Within SevenNet-0+D3(BJ) (machine-learned potential), Bi5AsSe3Te3 (P3m1) (+3% biaxial strain in the (0001) plane, other dimensions held) is found to have an energy difference ΔE with respect to the unstrained lattice of 16.02 meV per atom and a half-trace of the in-plane stress tensor (compression negative) of 2.629 GPa.
4H-SiC (P63mc) (-0.5% uniaxial strain along [0001]) was studied in r2SCAN, where its energy difference ΔE with respect to the unstrained lattice equals 0.478 meV per atom and its uniaxial stress σ (positive in tension) equals -2.878 GPa.
LuRbSe2 (#166) (ε_[0001] = -1.5%, uniaxial) was studied in SevenNet-0+D3(BJ) (machine-learned potential), where its energy difference ΔE with respect to the unstrained lattice equals 1.226 meV per atom and its uniaxial stress σ (positive in tension) equals -0.903 GPa.
cubic cerium(IV) oxide (sheared by +1.5% between the [110] and [001] axes) was studied in PET-OMat-S (machine-learned potential), where its energy difference ΔE with respect to the unstrained lattice equals 0.491 meV per atom and its σ_shear equals 0.754 GPa.
InCu2ScO4 (#10) (-1% isotropic strain within the (001) plane) was studied in revPBE, where its energy difference ΔE with respect to the unstrained lattice equals 1.621 meV per atom and its half-trace of the in-plane stress tensor (compression negative) equals -1.851 GPa.
ordered K0.5Li0.5NbO3 (#5) (+1.6% isotropic strain within the (001) plane) was studied in PBEsol, where its energy difference ΔE with respect to the unstrained lattice equals 4.158 meV per atom and its half-trace of the in-plane stress tensor (compression negative) equals 3.384 GPa.
Ti3TaSi4 (#47) (ε_[100] = +1.6%, uniaxial) was studied in PET-OMAD-S (machine-learned potential), where its energy difference ΔE with respect to the unstrained lattice equals 1.153 meV per atom and its uniaxial stress σ (positive in tension) equals 1.712 GPa.
Within MEAM (force field), MgLi2 (Fd-3m) (+1% biaxial strain in the (001) plane) is found to have an energy difference ΔE with respect to the unstrained lattice of 0.299 meV per atom and a half-trace of the in-plane stress tensor (compression negative) of 0.231 GPa.
ZrSi2O6 (#21) (ε_[010] = -1%, uniaxial) was studied in PET-OMat-S (machine-learned potential), where its energy difference ΔE with respect to the unstrained lattice equals 0.387 meV per atom and its uniaxial stress σ (positive in tension) equals -0.694 GPa.
Within PBEsol, zinc germanium nitride (#160) (ε_[0001] = +1%, uniaxial) is found to have an energy difference ΔE with respect to the unstrained lattice of 0.934 meV per atom and a uniaxial stress σ (positive in tension) of 2.805 GPa.
Within PET-OMat-S (machine-learned potential), cobalt monoboride (#62) (uniaxially strained by +2.4% along [010], zero transverse strain) is found to have an energy difference ΔE with respect to the unstrained lattice of 6.386 meV per atom and a uniaxial stress σ (positive in tension) of 10.71 GPa.
W (Im-3m) (-4.5% biaxial strain in the (001) plane) was studied in GFN1-xTB (tight binding), where its energy difference ΔE with respect to the unstrained lattice equals 92.13 meV per atom and its half-trace of the in-plane stress tensor (compression negative) equals -18.21 GPa.